Computed values

| crystal | symmetry | case | functional | remark | E_form [eV] |
|---|---|---|---|---|---|
| monoclinic NiPS3 | C2/m, monoclinic | neutral S on the P site (S_P), 30-atom simulation cell, with respect to the elemental phases | GGA-PBE | doubtful: it includes the strain energy of another functional's geometry | 2.12 |
| hcp Al | P63/mmc, hexagonal | neutral Al self-interstitial (Al_i), 72-atom simulation cell, with respect to the elemental phases | PW91 | doubtful: it includes the strain energy of another functional's geometry | 2.63 |
| GaBAsSb | R3m | neutral Sb-on-Ga antisite, 28-atom cell, from the pure elements | GGA-PBE | doubtful: it includes the strain energy of another functional's geometry | 2.95 |
| Mg2CdZnTe4 | Pm | neutral Te-on-Mg antisite (site 1 of 2), 32-atom cell, from the pure elements | GGA-PBEsol | - | 3.08 |
| WGe2 | I4/mmm | neutral Ge vacancy, 27-atom cell, W-rich | r2SCAN+rVV10 | doubtful: it includes the strain energy of another functional's geometry | 1.49 |
| Zr2S3Se | P3m1 | neutral Se-on-S antisite (site 3 of 3), 54-atom cell, from the pure elements | PBE+D3(BJ) | - | 0.55 |
| GeBi2Te4 | - | neutral vacant Ge site (Va_Ge) in a sheet, in-plane strain εxx = εyy = +1%, 28 atoms per cell, elemental reference states | PW91 | doubtful: it includes the strain energy of another functional's geometry | 1.40 |
| trigonal Mo2V2SeTe7 | P3m1, trigonal | neutral vacant Mo site (Va_Mo) (site 1 of 2), 36-atom simulation cell, with respect to the elemental phases | r2SCAN+rVV10 | - | 3.78 |
| hexagonal BaCoO3 | - | neutral vacant Ba site (Va_Ba), 30-atom simulation cell, with respect to the elemental phases | r²SCAN | - | 8.66 |
| orthorhombic ordered Zr0.5Ti0.5Si2 | Amm2, orthorhombic | neutral vacant Si site (Va_Si) (site 2 of 4), 30-atom simulation cell, with respect to the elemental phases | r²SCAN | - | 0.80 |
| defect chalcopyrite ZnGa2S4 | - | neutral S self-interstitial (S_i), 35-atom simulation cell, with respect to the elemental phases | MACE-MPA-0 (machine-learned potential) | - | 1.90 |
| InAl2AsSb2 | I-4m2 | neutral In interstitial, 30-atom cell, from the pure elements | DFT-LDA | - | 2.06 |